Calculated properties

PtSe<sub>2</sub> (0001) with a Pd<sub>2</sub>Si (0001) overlayer by r2SCAN+rVV10 -> work of separation 1.32 J/m2, minimum interfacial distance 2.50 Å, Φ(Pd<sub>2</sub>Si) − Φ(PtSe<sub>2</sub>) -0.422 eV
BeS (110) with a Zr<sub>3</sub>Te (110) overlayer by r2SCAN+rVV10 (remark: this method failed a lab check: work of separation) -> work of separation 2.10 J/m2
Im-3m Mo(100) on Pnma PdGe(101) by r2SCAN+rVV10 -> work of separation 3.85 J/m2, minimum interfacial distance 2.48 Å, Φ(Mo) − Φ(PdGe) -0.854 eV
KrF<sub>2</sub> (112) with a SnF<sub>4</sub> (001) overlayer by r2SCAN+rVV10 -> work of separation 0.158 J/m2, minimum interfacial distance 2.63 Å, interface dipole 0.560 eV